| Compound | System | Functional | Remark | Thermodynamically stable charge state with EF at the valence band maximum of amorphous ZrO2 [e] | Equilibrium charge state at EF = EC in a-ZrO2 [e] |
|---|---|---|---|---|---|
| extra O atom at an interstitial site near the amorphous ZrO2/amorphous Al2O3 interface | inside the amorphous ZrO2 film, 2.7 Å off interface 1, +2 state bonded to 1 aluminum and 1 oxygen, -2 state bonded to 3 aluminum | HISS | one site in one model; shallow levels aren't counted; includes a wider rearrangement of the stack; the defect moves or rebonds away from this site; its depth differs with its charge | 2 | -2 |